First-principles data

At the PBEsol on HSE06 geometries level, a Fe(In) center in bixbyite In2O3 [No. 206] (charge +2, spin 3/2, on the In site with 6 O at a mean 2.18 Å, about S6 symmetry, nucleus: Fe with 6 O at 1.91 Å, part of the defect and with the most spin) (remark: transition-metal guests' couplings missed their lab check; the orbital term is left out, and may be large) shows an isotropic ⁵⁷Fe hyperfine coupling a of -13.3 MHz and an axial ⁵⁷Fe hyperfine coupling b (A∥ = a + 2b) of 0.47 MHz.
At the HSE06 hybrid DFT level, a Fe(i) center in beta-Si3N4 (charge +1, spin 3/2, about S6 symmetry, nucleus: Fe with 6 N at 2.44 Å, part of the defect and with the most spin) (remark: transition-metal guests' couplings missed their lab check; the orbital term is left out, and may be large) shows an isotropic ⁵⁷Fe hyperfine coupling a of -17.3 MHz and an axial ⁵⁷Fe hyperfine coupling b (A∥ = a + 2b) of -0.36 MHz.